Calculations on a single Cu adatom on a pseudomorphic Pd monolayer on Cu(100) with PBEsol (remark: not checked against measurements; the adatom is partly embedded, or the surface buckles under it; the added element's arrangement is assumed) yield an adatom migration barrier for hopping in the most favourable direction of 0.640 eV.
With PBEsol, we obtain for GaN (No. 186) (hexagonal wurtzite, shear plane (11-20), shear direction [0001], cell otherwise free to deform) a shear stress based on instantaneous area at a shear strain γ of 21% of 18.2 GPa, a shear stress based on instantaneous area at a shear strain γ of 24.5% of 20.8 GPa, a shear stress based on instantaneous area at a shear strain γ of 28% of 23.1 GPa and a shear stress based on instantaneous area at a shear strain γ of 31.5% of 25.0 GPa.
With r²SCAN-D4//ωB97X-D3(BJ), we obtain for the gas-phase dissociation MoCpCl(CO) → MoCp(CO) + Cl (remark: not checked against measurements; a ground state's spin is unsure) a bond dissociation energy D_0 of 4.64 eV.
With RPBE//rev-vdW-DF2, we obtain for the reaction CH2CHO* → CH2CO* + H* on Ru(0001) an activation energy from the adsorbed reactant of 0.16 eV.
With PBEsol, we obtain for Al substituting for Sc at the Al<sub>3</sub>Sc(111)/Ta-terminated WC-type TaN(0001) coincidence interface (antisite coverage of 1 per 0.87 nm², lattice matching 1:4 (surface cells), θ = 0°, ε(TaN) = -1.6%, -1.6%) (remark: not checked against measurements; an idealized interface, with no sites tried inside the TaN) a segregation energy at the most stable site, relative to a substitutional site in bulk Al<sub>3</sub>Sc (negative = favorable segregation) of -0.82 eV.
With optB88-vdW//r²SCAN+rVV10, we obtain for trimethylaluminium adsorbed on a full inhibitor layer of aniline (bound by aniline → C6H6N* + ½ H2; 2.0 per nm²) on clean W(110) (1.48 nm² surface unit cell) (remark: not checked against measurements) a non-dissociative adsorption energy (negative if bound) of -1.12 eV.
With r²SCAN, we obtain for a Ga atom (bonded to 4 O; 3.29 Å from the defect) at an O vacancy holding one H (charge -1; as H on metal; the missing O was bonded to 2 In and 2 Ga; nearest metals In at 1.5 Å, Zn at 1.7 Å, In at 2.3 Å, Ga at 2.8 Å and Ga at 3.7 Å) in amorphous multicomponent oxide with In, Ga and Zn cations in a mole ratio of 4:2:3 (remark: not checked against measurements; a learned potential made the glass; metals trap two of the electrons, and in HSE06 such forms are almost never as stable as charge +1; without the cell's charged background, about 0.2 eV higher per unit of positive charge; with the core hole its sign may differ) an initial-state Ga 1s core-level binding energy shift relative to the Ga average in the defect-free film of -0.27 eV and an initial-state Ga 1s core-level binding energy shift relative to the same atom in the defect-free structure of -0.06 eV.
Calculations on a pair made of substitutional P on the Si site and substitutional P on the Ge site in zinc-blende Si<sub>0.5</sub>Ge<sub>0.5</sub> (an ordered alloy, charge 0, atom: Ge with 1 P at 2.35 Å and 3 Si at 2.37 to 2.42 Å, 2.4 Å from the defect) with PBEsol ΔSCF on r²SCAN geometries (remark: such values missed their lab check; one k-point can split like atoms by about 0.3 eV) yield a Ge 2p binding energy shift with respect to the pristine bulk of 0.18 eV.
With PBE0-D3(BJ)//ωB97X-D3(BJ), we obtain for the gas-phase reaction e + AlH<sub>2</sub>(NCO) → NCO⁺ + AlH<sub>2</sub> + 2e (remark: not checked against measurements) a thermochemical reaction threshold ΔE(0 K) of 16.91 eV.
With rev-vdW-DF2//r²SCAN+rVV10, we obtain for H2Se adsorbed on Si(100)-(2×1), with one Cl on each dimer atom (coverage 0.85 per nm², intact) (remark: not checked against measurements) an E<sub>ads</sub> (negative for stable adsorption) of -0.15 eV.
Calculations on substitutional F at the O site in amorphous InGaZnO<sub>4</sub> quenched at 270 K/ps (threefold O site in the pristine host, with Ga at 1.80 Å and In at 2.16 and 2.17 Å) with HISS (remark: a learned potential made the glass; not checked against measurements; one site in one model) yield an E<sub>c</sub> − ε(+/−) of 0.00 eV.
Calculations on the gas-phase proton-transfer reaction SiH<sub>2</sub>Cl<sub>2</sub> + HI → SiH<sub>2</sub>ClI + HCl with CCSD(T)//ωB97X-D3(BJ) (remark: the same calculation in ωB97M-V missed its lab check on activation energies; its basis overbinds saddles with such heavy atoms, so the barrier is probably too low) yield a 298 K activation enthalpy for the singlet channel measured from the separated-reactant asymptote of 157.5 kJ/mol.
Calculations on an ordered monolayer of the thiol C2H6S (R-SH → RS* + H*, R = ethyl, H* on a surface anion) on bare monoclinic ZrO2(-111) (2.25 molecules per nm², 1 per cell) with rev-vdW-DF2 yield an average number of bonds to the surface of 2 per molecule and an average length of the bonds between the molecule's sulfur and surface zirconium of 2.74 Å.
With ωB97M-V/SMD//B3LYP-D4, we obtain for the third transition state in the aqueous cleavage of the Si-O bond of Si(OH)2(O⁻)-OSiH3 (a cluster model of SiO2 in an alkali) by water (helped by H3PO4) (3 further explicit waters, etchant at 1 mol/L, associative path; at this point: H transfer) a Si(central)–O(leaving) Wiberg index of 0.42, a central Si atomic charge (IAO) of 1.86 e and an IAO charge on the leaving O of -0.91 e.
With r²SCAN+rVV10, we obtain for ZnMe2 adsorbed on amorphous HfO2 with 6.7 OH per nm² (coverage 0.84 per nm², intact) (remark: one small patch, and a learned potential made the glass) a Bader charge on the adsorbate (net, positive for electron loss) of -0.05 e and a vacuum-level change caused by the adsorbate of 0.38 eV.
Calculations on an O atom (bonded to 2 In and 1 Ga; 3.05 Å from the defect) at an O vacancy (charge 0; the missing O was bonded to 3 In and 1 Ga; nearest metals Ga at 1.4 Å, In at 1.8 Å, In at 2.3 Å, In at 2.9 Å and Ga at 3.7 Å) in amorphous multicomponent oxide with In, Ga and Zn cations in a mole ratio of 3:2:1 with r²SCAN (remark: such values missed their lab check; a learned potential made the glass; the structure isn't a minimum in HSE06) yield a ¹⁷O quadrupolar coupling constant C_Q of 4.46 MHz and a quadrupolar asymmetry of 0.16.
Calculations on the reaction BuSH → SBu* + H* (by S-H scission, opening one of the surface's Si-O bonds; BuSH = butanethiol) on α-cristobalite SiO2(101) with 4.9 single silanols per nm² (1.63 nm² cell, gas at 10 Pa) with transition-state theory on optB88-vdW//r²SCAN+rVV10 (remark: r2SCAN+rVV10 missed its lab check on sticking probabilities; with estimated vibrations) yield a log10 of the forward rate constant from the adsorbed state (s⁻¹) at 250 °C of -5.3.
With HSE06 on r²SCAN+rVV10 geometries, we obtain for aluminum on the hafnium sublattice at the 90-degree head-to-tail (011) domain wall in Pca21-phase HfO<sub>2</sub> (twin variants related by abc → acb, charge state -1, defect coordinates (0.5, 0.5, 0) referred to the paraelectric parent cell, one defect in 74 Å² of wall, wall moves by O displacements within the original cation tetrahedra) (remark: not checked against measurements) a domain-wall motion barrier without the defect, for the same wall area of 0.060 eV.
Calculations on the removal of one surface atom as PtBr4(g) on Br-covered Pt(111) at a coverage of 11.2 Br atoms/nm², starting from the clean surface (surface unit cell of 0.80 nm²) with RPBE//r²SCAN+rVV10 (remark: not checked against measurements; a rebuilt layer, which a real surface needn't reach; an upper bound; r2SCAN+rVV10's magnetism here may be an artefact) yield a ΔE<sub>removal</sub> at the most favorable site found, with any ligands drawn from the surface of 0.84 eV.
With PBEsol, we obtain for Zr-doped rutile TiO<sub>2</sub> (1 Zr replacing Ti in 8 formula units) ((110) film at -2% biaxial strain, space group Imm2, the ideal rutile cell's axes a ≤ b, single domain at 0 K and fixed strain) (remark: the same calculation in r2SCAN+rVV10 missed its lab check; for one orientation of the dopants; the field probably drives it into or near another form; undoped rutile TiO2 comes out much too soft) a large-signal out-of-plane permittivity over ±1 MV/cm of 271, an out-of-plane induced polarization at 1 MV/cm (stiffer sense) of 21.49 μC cm⁻² and an out-of-plane W<sub>st</sub> at 1 MV/cm (stiffer field polarity) of 12.27 J/cm³.
With r²SCAN+rVV10, we obtain for a 3-layer stack of WS2 in AbA CaC AbA stacking (sites lettered from the bottom, anions in capitals, in an applied vertical field D/ε0, positive upward, atoms held fixed) (remark: not checked against measurements) an area-normalized OOP electronic polarizability over ε_0 (slope of the potential step ΔV vs. applied field) of 15.30 Å.
Calculations on the reaction AlH3* → AlH2* + H* on Al/Ir-terminated IrAl(110) with optB88-vdW//rev-vdW-DF2 (remark: the same calculation in rev-vdW-DF2 missed its lab check) yield a transition-state energy relative to the gas-phase reactant of -3.37 eV.
With r²SCAN, we obtain for interstitial Cu at the As core of the 90° Shockley partial in GaAs (F-43m) (Burgers vector 1/6⟨112⟩, line along ⟨110⟩, glide plane (111), core structure: glide set, with the double-period reconstruction, one defect per 16.0 Å of line) (remark: this method missed its lab check in Si; includes the potential of a charged line, which depends on the cell) a binding energy to the dislocation (positive = attractive) at a Fermi level 0.2 eV above the VBM of 0.58 eV and a binding energy to the dislocation (positive = attractive) at a Fermi level 0.82 eV above the VBM of 2.49 eV.
With LAK ΔSCF on r²SCAN geometries, we obtain for an In atom (neighbours O at 2.04, 2.05, 2.05, 2.24 and 2.51 Å; nearest metal Ga at 3.22 Å; 2.28 Å from the defect) at an O vacancy (charge +2; the missing O was bonded to 3 In and 1 Zn; nearest metals In at 2.3 Å, In at 2.7 Å, Zn at 2.7 Å, In at 2.8 Å and In at 3.4 Å) in amorphous multicomponent oxide with In, Ga and Zn cations in a mole ratio of 5:1:3 (remark: not checked against measurements; a learned potential made the glass; includes a lasting rearrangement of the glass; without the cell's charged background, about 0.2 eV higher per unit of positive charge) an In 3d XPS binding energy shift vs. the mean over In atoms in the defect-free film of 0.14 eV.
With transition-state theory on ωB97M-V//r²SCAN+rVV10, we obtain for H2 adsorbed on a full inhibitor layer of (dimethylamino)trimethylsilane (bound by SiMe3(NMe2) + H* → SiC3H9* + C2H7N; 3.4 per nm²) on amorphous TiO<sub>2</sub> film surface with an areal OH density of 4.1/nm² (supercell area 1.46 nm², p<sub>gas</sub> = 10 Pa) (remark: r2SCAN+rVV10 missed its lab check on layers' densities and losses; one patch of a glass that a learned potential made) a lg θ<sub>eq</sub> for molecular adsorption at 250 °C, with no reactions considered of -7.8.
Calculations on the gas-phase dissociative ionization e⁻ + InMeCl2 → InCl2⁺ + CH3 + 2 e⁻ with ωB97M-V//ωB97X-D3(BJ) (remark: not checked against measurements) yield a thermochemical reaction threshold ΔE(0 K) of 10.80 eV.
Calculations on gaseous SbCl2 (name: antimony dichloride) with PBE0-D3(BJ)//ωB97X-D3(BJ) (remark: not checked against measurements; a ground state's spin is unsure) yield an AEA of 1.79 eV and a vertical detachment energy (VDE) of the anion of 1.90 eV.
Calculations on the gas-phase reaction Al(iPr)3 → AlH(iPr)2 + propene with ωB97M(2)//PBE0-D3(BJ) (remark: not checked against measurements) yield a ΔH(298 K) of reaction of 100.3 kJ/mol.
Calculations on the gas-phase dissociation BCl(NH3) → B(NH3) + Cl with r²SCAN-D4//ωB97X-D3(BJ) (remark: not checked against measurements) yield a bond dissociation energy D_0 of 4.86 eV.
Calculations on substitutional Ru (Ni site) at the 1/2⟨110⟩ dislocation of edge character in Ni (No. 225) (Burgers vector b = 1/2⟨110⟩, ξ = ⟨112⟩, glide on (111), linear defect density of 1 per 8.7 Å) with RPBE (remark: the same calculation in r2SCAN missed its lab check) yield a dislocation binding energy E<sub>b</sub> (E<sub>b</sub> > 0 means attraction) of 0.19 eV.
Calculations on the reaction [C6H6N]* + GaMe3 → Me* + [C6H6N]GaMe2 (GaMe3 = trimethylgallium) at a full inhibitor layer of aniline (bound by aniline + OH* → C6H6N* + H2O; 4.5 per nm²), less one molecule per cell, on amorphous Al<sub>2</sub>O<sub>3</sub> film surface with an areal OH density of 7.2/nm² (supercell area 1.11 nm², p<sub>gas</sub> = 10 Pa) with transition-state theory on optB88-vdW//r²SCAN+rVV10 (remark: not checked against measurements; an unconfirmed saddle; one patch of a glass that a learned potential made; the slab has a lower form; with estimated vibrations) yield a log10 of the forward rate constant from the adsorbed state (s⁻¹) at 250 °C of -3.4.
With rev-vdW-DF2, we obtain for the elementary step CNH* → NH* + C* on HfN(100) with mixed Hf/N termination (remark: not checked against measurements; the program warned about an electronic state) a Δ<sub>r</sub>E for separately adsorbed species of 0.68 eV.